Calculated properties

We ran HSE on ZrRhNiIn in F-43m and found that its incompressibility is 166 GPa.
When Fr2ZnF4 in I4/mmm, tetragonal is calculated with GGA-PBEsol, the incompressibility is 29 GPa.
When ZrNiGeSi in Pmn21, orthorhombic is calculated with GGA-PBEsol, the incompressibility is 136 GPa.
We ran HSE on HfSc2B6 in P6/mmm, hexagonal and found that its incompressibility is 221 GPa.
We ran SG4 on MgCu4Tl in F-43m, cubic and found that its incompressibility is 108 GPa.
We ran GFN1-xTB (tight binding) on B6NP5 in Pmm2 and found that its incompressibility is 183 GPa.
When Al4P3As in R3m, rhombohedral is calculated with PET-OMat-S (machine-learned potential), the incompressibility is 78 GPa.
When Rb2GaF5 in P4/mmm is calculated with GGA-PBEsol, the incompressibility is 25 GPa.
When MoAl5 in P6322, hexagonal is calculated with GGA-PBEsol, the incompressibility is 127 GPa.
We ran GGA-PBEsol on Ca4NAsTe in Cmcm, orthorhombic and found that its incompressibility is 54 GPa.
When Cd4HgTe5 in I-4, tetragonal is calculated with Stillinger-Weber (force field), the incompressibility is 43 GPa.
When La2AgAl7 in P-4m2, tetragonal is calculated with GGA-PBEsol, the incompressibility is 78 GPa.
When Ni8Sn in I4/mmm, tetragonal is calculated with PET-OMat-S (machine-learned potential), the incompressibility is 182 GPa.
We ran HSE12s on LuNi4Ga in F-43m and found that its incompressibility is 152 GPa.
We ran MACE-MPA-0 (machine-learned potential) on Lu2Si2Se7 in C2/m and found that its incompressibility is 46 GPa.
When Ca2AgSb in Fm-3m, cubic is calculated with GGA-PBEsol, the incompressibility is 46 GPa.